crystal & symmetry & system & method & remark & energetic preference for the best step site over the best terrace site (positive for accumulation at steps) [eV] & shift in step-edge energy per unit length for terrace-to-step transfer of tungsten [meV/Å] & log₁₀(θ_step/θ_terrace) for the most favorable step and terrace sites in the dilute Boltzmann limit at 25 °C & log₁₀(θ_step/θ_terrace) for the most favorable step and terrace sites in the dilute Boltzmann limit at 200 °C & log₁₀(θ_step/θ_terrace) for the most favorable step and terrace sites in the dilute Boltzmann limit at 400 °C \\
\hline
Cu & Fm-3m & solute W on the (100) surface, unreconstructed, with the step along [011], on the vicinal (9 -1 1) surface with terraces 11.4 Å wide, one W per 7.6 Å of step & RPBE on rescaled PBEsol geometries & not checked against measurements; relaxed with another moment than this method's & 0.67 & -86 & 11.3 & 7.1 & 5.0 \\